First-principles data

Q: What does DFT (PBEsol) give for titanium(II) selenide (TiSe) in Pnma, no. 62 (+0.8% [100] uniaxial strain)?
A: The calculated bandgap energy is 0.00 eV.

Q: What does GW (G₀W₀@LDA) give for ordered Cd0.5Zn0.5S in P3m1, no. 156?
A: The calculated bandgap energy is 2.33 eV.